rubidium copper thorium telluride Rb₂Cu₂ThTe₄ (C2/m, #12)
functional: r²SCAN+rVV10
density-of-states mass of conduction electrons: 0.81 m_0
N_C (300 K): 1.8e+19 cm^-3
energy of the next conduction band above the lowest one: 0.98 eV
hole effective mass m_h*: 0.71 m_0
valence band DOS mass: 1.8 m_0
valence-band effective DOS at 300 K: 6.2e+19 cm^-3

barium vanadium oxide BaVO₃ (Cm, #8)
functional: r²SCAN+U
density-of-states mass of conduction electrons: 1.1 m_0
N_C (300 K): 2.9e+19 cm^-3
spacing of the two lowest conduction bands in the spin channel of the CBM: 0.19 eV
absolute energy difference between the majority- and minority-spin conduction band edges: 0.11 eV
hole effective mass m_h*: 2.6 m_0
valence band DOS mass: 5.0 m_0

lead nickel uranium oxide PbNiUO₆ (P312, #149)
functional: r²SCAN+U
density-of-states mass of conduction electrons: 2.0 m_0
N_C (300 K): 7e+19 cm^-3
spacing of the two lowest conduction bands in the spin channel of the CBM: 0.43 eV
hole effective mass m_h*: 2.9 m_0
valence band DOS mass: 8.8 m_0
valence-band effective DOS at 300 K: 6.5e+20 cm^-3

barium platinum oxide BaPtO₂ (Cmcm, #63)
functional: r2SCAN
density-of-states mass of conduction electrons: 0.74 m_0
N_C (300 K): 1.6e+19 cm^-3
energy of the next conduction band above the lowest one: 0.80 eV
hole effective mass m_h*: 0.85 m_0
valence band DOS mass: 7.5 m_0
valence-band effective DOS at 300 K: 5.2e+20 cm^-3

MnScWO6 (P42nm)
functional: r²SCAN+U
density-of-states mass of conduction electrons: 20 m_0
N_C (300 K): 2.2e+21 cm^-3
spacing of the two lowest conduction bands in the spin channel of the CBM: 0.00 eV
hole effective mass m_h*: 6.1 m_0
valence band DOS mass: 5.5 m_0
valence-band effective DOS at 300 K: 3.2e+20 cm^-3

Na₂K₂P₂S₆ (C2/m, #12)
functional: r²SCAN+rVV10
density-of-states mass of conduction electrons: 1.2 m_0
N_C (300 K): 3.5e+19 cm^-3
energy of the next conduction band above the lowest one: 0.44 eV
hole effective mass m_h*: 2.1 m_0
valence band DOS mass: 4.3 m_0
valence-band effective DOS at 300 K: 2.2e+20 cm^-3

C₇H₃KN₂O₆ (C2/c, #15)
functional: r²SCAN+rVV10
density-of-states mass of conduction electrons: 6.0 m_0
N_C (300 K): 3.7e+20 cm^-3
energy of the next conduction band above the lowest one: 0.12 eV
hole effective mass m_h*: 44 m_0
valence band DOS mass: 21 m_0
valence-band effective DOS at 300 K: 2.3e+21 cm^-3

KAlH4 (Pnma)
functional: r2SCAN
density-of-states mass of conduction electrons: 0.79 m_0
N_C (300 K): 1.7e+19 cm^-3
energy of the next conduction band above the lowest one: 0.20 eV
hole effective mass m_h*: 2.1 m_0
valence band DOS mass: 5.2 m_0
valence-band effective DOS at 300 K: 3e+20 cm^-3

CuYOTe (P4/nmm, #129)
functional: r2SCAN
density-of-states mass of conduction electrons: 3.5 m_0
N_C (300 K): 1.6e+20 cm^-3
energy of the next conduction band above the lowest one: 0.00 eV
hole effective mass m_h*: 0.54 m_0
valence band DOS mass: 3.5 m_0
valence-band effective DOS at 300 K: 1.7e+20 cm^-3

barium cadmium pyrophosphate (P1̄, #2)
functional: r2SCAN
density-of-states mass of conduction electrons: 0.57 m_0
N_C (300 K): 1.1e+19 cm^-3
energy of the next conduction band above the lowest one: 1.66 eV
hole effective mass m_h*: 7.9 m_0
valence band DOS mass: 9.6 m_0
valence-band effective DOS at 300 K: 7.5e+20 cm^-3

TaFr₂OCl₅ (I4mm, #107)
functional: r²SCAN+rVV10
density-of-states mass of conduction electrons: 2.5 m_0
N_C (300 K): 9.7e+19 cm^-3
energy of the next conduction band above the lowest one: 1.55 eV
hole effective mass m_h*: 3.4 m_0
valence band DOS mass: 6.5 m_0
valence-band effective DOS at 300 K: 4.2e+20 cm^-3

ZnCs₂GeS₄ (Fddd, #70)
functional: r²SCAN+rVV10
density-of-states mass of conduction electrons: 0.57 m_0
N_C (300 K): 1.1e+19 cm^-3
energy of the next conduction band above the lowest one: 0.58 eV
hole effective mass m_h*: 3.5 m_0
valence band DOS mass: 9.1 m_0
valence-band effective DOS at 300 K: 6.8e+20 cm^-3